Calculations on a neutral missing silicon atom in Cu4Sc3Si2 (space group P-62m) (27-atom host supercell) with BEEF-vdW yield a N(E) within ~0.4 eV of E_F of 0.572 states/eV per atom.
With PBEsol, we obtain for lanthanum cobaltate (space group Pnma) (remark: doubtful: the average over energy may be far from the value at the Fermi level itself, and can even change the other way) a N(E) within ~0.4 eV of E_F of 0.691 states/eV per atom.
Calculations on Ti2VGe2 (space group P4/mbm) with WC yield a N(E) within ~0.4 eV of E_F of 0.677 states/eV per atom.
With PBEsol, we obtain for Si substituting for Bi (next to 8 Bi and 4 Ca) in CaLaBi6 (space group P4/mmm) (1 in 24) a N(E) within ~0.4 eV of E_F of 0.567 states/eV per atom.
With AM05, we obtain for Al9Cu4Ni2 (space group P-3m1) a N(E) within ~0.4 eV of E_F of 0.227 states/eV per atom.
With r2SCAN+SOC, we obtain for a neutral bismuth self-interstitial in BiY4As2Se (space group P2/m) (32-atom host supercell) a N(E) within ~0.4 eV of E_F of 0.262 states/eV per atom.
Calculations on a neutral missing selenium atom (next to 4 Mo) in AgMo6Se8 (space group R-3) (30-atom host supercell) with r2SCAN yield a N(E) within ~0.4 eV of E_F of 0.514 states/eV per atom.
With r2SCAN+D3(BJ), we obtain for a neutral nickel self-interstitial in Ni3RhSe8 (space group P-3m1) (36-atom host supercell) a N(E) within ~0.4 eV of E_F of 0.409 states/eV per atom.
Calculations on substitutional platinum on the copper site (site 2 of 4) in Cu9AuPd2 (space group P4/mmm) (1 in every 36 substituted) with HSE06 yield a N(E) within ~0.4 eV of E_F of 0.222 states/eV per atom.
Calculations on Pd3Fe (space group P63/mmc) with LDA yield a N(E) within ~0.4 eV of E_F of 0.926 states/eV per atom, a spin polarization ratio near the Fermi energy of -41.01 % and a maximum site-projected spin moment of 3.162 μ_B. As measured, Pd3Fe (AuCu3 type, Pm-3m) has an ordered moment of 2.73 μB (for Fe, literature value, atomic order possibly incomplete).
Calculations on the neutral nitrogen interstitial in Ga12PdY4 (space group Im-3m) (34-atom host supercell) with PBEsol yield a N(E) within ~0.4 eV of E_F of 0.273 states/eV per atom.
With PBEsol, we obtain for a neutral Ti-on-In antisite in Ti4ZnInN2 (space group P-6m2) (32-atom cell) a N(E) within ~0.4 eV of E_F of 0.613 states/eV per atom.
Calculations on RhFe4Cr (space group F-43m) with LDA (remark: doubtful) yield a N(E) within ~0.4 eV of E_F of 1.113 states/eV per atom, a spin polarization ratio near the Fermi energy of 12.18 % and a maximum site-projected spin moment of 1.687 μ_B.
Calculations on substitutional sulfur on the nitrogen site in copper palladium nitride (space group Pm-3m) (1 in every 8 substituted) with rev-vdW-DF2 yield a N(E) within ~0.4 eV of E_F of 0.166 states/eV per atom.
With LDA, we obtain for Rh3Ir4 (space group Fmmm) a N(E) within ~0.4 eV of E_F of 1.086 states/eV per atom.
With PBEsol, we obtain for a neutral missing magnesium atom (site 5 of 5) in Mg15Si (space group P-6m2) (48-atom host supercell) a N(E) within ~0.4 eV of E_F of 0.405 states/eV per atom.